{"compound": "Bi2Sn2Se5", "space_group": "C2/m", "method": "r2SCAN+rVV10", "formation energy [eV/atom]": -0.4}
{"compound": "CrVO4-type InPO4", "space_group": "Cmcm", "method": "r2SCAN", "electronic permittivity": 3.04, "lowest optical vibration at Γ [cm⁻¹]": 91, "highest vibration at Γ, with the longitudinal shift [cm⁻¹]": 1202}
{"compound": "trigonal GaSrSiH", "space_group": "P-3m1", "method": "r2SCAN+D3", "density [g/cm³]": 4.19, "energy above competing phases [meV/atom]": 10}
{"compound": "Ba2TlBi", "space_group": "Cmcm", "system": "no spin", "method": "r2SCAN", "density [g/cm³]": 6.12, "cohesive energy [eV/atom]": 2.85, "states at Fermi level [per eV per atom]": 0.86}